* ThFe2B6 [Immm, #71]: r²SCAN elastic shear modulus 189.3 GPa, Young's modulus 444 GPa
* rock-salt zinc oxide: r²SCAN elastic shear modulus 75 GPa, Young's modulus 198 GPa; vs lab value: ZnO (hexagonal, P63mc): Young's modulus = 122 GPa (293 K, polycrystal average from single-crystal data); ZnO (zincite, P63mc): shear modulus = 46.3 GPa (single crystal, 298 K, constant electric field)
* lead hafnate [R3c, #161]: r²SCAN elastic shear modulus 66 GPa, Young's modulus 161 GPa
* BaMoOsP2 [I-4m2, #119]: r²SCAN elastic shear modulus 32 GPa, Young's modulus 85 GPa
* skutterudite ThOs4P12: r²SCAN elastic shear modulus 139 GPa, Young's modulus 335 GPa
* La2PtO2 [P-3m1, #164]: r²SCAN elastic shear modulus 39.7 GPa, Young's modulus 105 GPa
* PrSn3 [Pm-3m, #221]: r²SCAN elastic shear modulus 21 GPa, Young's modulus 56 GPa
* HgAu2O4 [I41/a]: r²SCAN elastic shear modulus 37 GPa, Young's modulus 99 GPa